r2SCAN with hybrid band edges gives a-Y0.6Lu0.4O1.5 on top of GaP (remark: a learned potential made the glass; this method failed its lab check) an electron injection barrier of 1.122 eV and a hole injection barrier of 2.069 eV.
r2SCAN+rVV10 gives a P4_32_12 Cu2S(101)/Pm-3m PbTiO3(100) stack an interface separation energy of 0.63 J/m², a shortest distance across the interface of 1.95 Å and an interfacial dipole energy of 0.86 eV.
r2SCAN+rVV10 with HSE06 band edges gives Pm-3m HoTl(110) on F-43m ZrCoBi(110) (remark: this method failed a lab check: a barrier's change between two metals on one substrate; 4f levels left out) a Schottky barrier Φn of 0.56 eV and a Schottky barrier Φp of 0.74 eV.
r2SCAN+rVV10 with HSE06 band edges predicts that I4_1/amd TiO2(112) with an I4_1/a CaMoO4(001) overlayer has a valence band offset of CaMoO4 with respect to TiO2 of -0.78 eV and a conduction band offset of CaMoO4 with respect to TiO2 of 0.45 eV.
r2SCAN+rVV10 with HSE06 band edges predicts that Pnma Sn2S3(101) with a Pbam Bi2Al4O9(010) overlayer has a valence band offset of Bi2Al4O9 with respect to Sn2S3 of -2.80 eV and a conduction band offset of Bi2Al4O9 with respect to Sn2S3 of -0.17 eV.
r2SCAN+rVV10 predicts that an I4/m Ti4O5(101)/P6_3/mmc MoSe2(0001) stack has a shortest distance across the interface of 2.51 Å and an interfacial dipole energy of -1.28 eV.
DFT-r2SCAN predicts that a-Ti0.6Si0.4O1.45N0.36 on top of GaN (remark: a learned potential made the glass) has a volumetric mass density of the gate dielectric of 2.805 g/cm³ and a high-frequency dielectric constant of the insulator of 3.745.
dielectric-dependent PBE0 predicts that a-Si0.6Ca0.4O1.6 on top of GaN (remark: a learned potential made the glass) has a calculated insulator band gap of 7.885 eV.
DFT-r2SCAN predicts that Mo3Ge on Cd2SeTe(110) has an interface energy of 1.58 J/m².
r2SCAN+rVV10 predicts that a Pm-3m BaZrO3(100)/P6_3/mmc MoTe2(0001) stack has an interface separation energy of 0.51 J/m², a shortest distance across the interface of 3.21 Å and an interfacial dipole energy of -0.04 eV.
r2SCAN+rVV10 predicts that an I4_1/a HfGeO4(001)/Fd-3m Y2Ti2O7(100) stack has an interface separation energy of 1.91 J/m², a shortest distance across the interface of 2.04 Å and an interfacial dipole energy of 0.24 eV.
r2SCAN+rVV10 with HSE06 band edges predicts that the W(110)/LiAlO2(100) interface has a Schottky barrier Φn of 2.41 eV.